Computed values

1. Zn2HgS2Se (Imm2, orthorhombic): Stillinger-Weber (force field) G_Hill 26.17 GPa, VRH Young's modulus 69.98 GPa
2. GaInSeTe (P3m1, trigonal), point defect As(Te) (site 2 of 4), x_As = 25%: PBE+D3(BJ) (remark: doubtful) total magnetization of the cell 0.139 μ_B, highest spin magnetic moment among all atomic sites 0.035 μ_B
3. MgLa3 (Pm-3m, cubic), (111) slab, 8.7 Å thick: DFT-PBE work function Φ 3.0 eV
4. AlGa4P5 (R3m, rhombohedral), (11-20) slab, 3.9 Å thick: HSE03 calculated minimum direct energy gap 2.670 eV
5. InPd2As (Pmn2_1, orthorhombic), (100) slab, 7.1 Å thick: DFT (r2SCAN) density of states within about 0.2 eV of the Fermi energy 0.427 states/eV per atom
6. zinc-blende FeN (F-43m), (110) surface, 16.2 Å film: DFT-PBEsol (remark: doubtful) density of states within about 0.2 eV of the Fermi energy 0.606 states/eV per atom
7. BN, point defect V(N)^{0} in a sheet, simulation box of 32 atoms: DFT (r2SCAN) out-of-plane distance between the outermost atoms 0.000 Å, mean outward NN displacement Δr around the defect -0.102 Å, largest displacement of a host atom 0.102 Å
8. Ge5C (I-4m2, tetragonal), point defect Al(C), 1 of 5 replaced: DFT-PBEsol density of states within about 0.4 eV of the Fermi energy 0.153 states/eV per atom
9. GaBP2 (P3m1), S substituting for P (next to 3 B and 1 Ga), under +0.5% of biaxial strain in the (0001) plane, 1 in 18: optB88-vdW (remark: doubtful: the moment doesn't fit the electron count, so bands are partly filled on this k-mesh) total magnetization of the cell 0.676 μ_B, highest spin magnetic moment among all atomic sites 0.167 μ_B
10. SnKAs (P6_3mc, hexagonal), (10-10) slab, 7.1 Å thick: DFT (r2SCAN) γ_surf 0.6 J m⁻²
11. HfCoNiSi2 (I-4m2), (100) surface, 7.4 Å film: DFT-PBEsol γ_surf 2.6 J m⁻²
12. Al4CuRh (I422, tetragonal), (100) slab, 12.0 Å thick: PET-MAD-S 1.6 (machine-learned potential) γ_surf 1.7 J m⁻²